First-principles data

r²SCAN predicts that Li2Pb2S3 [#12] has a volume per atom of 23.1 Å^3/atom.
GGA-PBEsol gives WCuAl2 [#139] a DOS near EF (about ±0.2 eV) of 0.974 states/eV per atom, a mean carrier speed at the Fermi energy of 2.269 10⁵ m/s, a VRH shear modulus G of 65.73 GPa, a modulus of elasticity (Hill average) of 174.5 GPa, a single-crystal elastic constant C11 of 226.6 GPa and a single-crystal elastic constant C12 of 169.9 GPa.
BEEF-vdW predicts that SrAgO2 [#123] (+1.6% strain applied along the [001] axis) has a volume per atom of 15.9 Å^3/atom.
PBE0 predicts that LiCaBi [P63mc] has a calculated energy band gap of 1.96 eV.
r²SCAN predicts that AcInSe2 [#166] has a calculated density of 6.058 g/cm³, a mean nearest-neighbor separation of 3.189 Å, a lattice constant a of 4.551 Å, a unit-cell edge length c of 22.91 Å and a ⟨d⟩ from the In site to its 6 NNs of 3.380 Å.
HSE gives Na2Te [#129] a calculated minimum direct band gap of 2.408 eV.
HISS predicts that L12 NbZn3 has a calculated energy band gap of 0.00 eV.
GGA-PBEsol predicts that BaPdSiGe2 [#107] has a DOS near EF (about ±0.2 eV) of 0.379 states/eV per atom, a VRH shear modulus G of 44.60 GPa, a modulus of elasticity (Hill average) of 113.7 GPa, a single-crystal elastic constant C11 of 135.8 GPa, a single-crystal elastic constant C12 of 55.09 GPa and a single-crystal elastic constant C13 of 60.72 GPa.
HISS predicts that HfZrZnGa [#22] has a DOS near EF (about ±0.4 eV) of 0.502 states/eV per atom.
HSE predicts that BeCN2 [#122] has a calculated minimum direct band gap of 5.846 eV.
HSE gives ordered Cd0.2Hg0.4Zn0.4Se [#160] a ΔEf of -0.60 eV per atom.
GGA-PBEsol predicts that Cs2AgTaSe4 [#70] (+2% [010] uniaxial strain, lateral dimensions fixed) has a mean nearest-neighbor separation of 2.748 Å, a minimum distance from Ag to its nearest neighbors of 2.618 Å and a d_max from Ag to its first coordination shell of 2.618 Å.